DFT results

formula, symmetry, system, method, remark, result
α-As2Se3, -, "Hf-for-As substitution, 4e position, CN = 3 (Se), average neighbour distance 2.42 Å", r2SCAN+rVV10, this charge state isn't settled, "r_min(Hf–Se), charge state q = -1 2.60 Å; off-centre displacement of the Hf atom at charge -1 0.67 Å"
cristobalite-like GeSe2, I-42d, Hf on Ge's site, DD-RSH-CAM, -, "r_min(Hf–Se), charge state q = +2 2.56 Å; off-centre displacement of the Hf atom at charge +2 1.86 Å; r_min(Hf–Se), charge state q = 0 2.52 Å; off-centre displacement of the Hf atom at charge 0 0.01 Å; r_min(Hf–Se), charge state q = -2 2.56 Å; off-centre displacement of the Hf atom at charge -2 0.39 Å"